First-principles data

crystal; space group; theory; result
Ca2MgO2Br2; I4/mmm; r2SCAN+SOC; "spin-orbit-induced spin splitting in the valence band 0.00 meV; valence-band linear Rashba/Dresselhaus spin-splitting coefficient 0.00 eV Å; conduction-electron spin splitting 0.00 meV; spin-splitting strength α in the conduction band 0.00 eV Å"
C7H9N; Fdd2; r2SCAN+rVV10; theoretical E_g 4.2 eV